First-principles data

a free-standing (100) film of 6 cation layers cut from antipolar orthorhombic (Pbca) Hf0.5Zr0.5O2, indexed on a 10.0 × 5.2 × 5.1 Å cell, Hf and Zr in alternate planes, with 4 H2O taken up on each face per 27 Å² cell by r2SCAN+rVV10 (remark: not checked against measurements) => cation interlayer relaxation Δd_1,2 vs. bulk (counted from the surface inward, top and bottom averaged) -0.2 %, cation interlayer relaxation Δd_2,3 vs. bulk (counted from the surface inward, top and bottom averaged) 0.0 %, cation interlayer relaxation Δd_3,4 vs. bulk (counted from the surface inward, top and bottom averaged) 0.1 %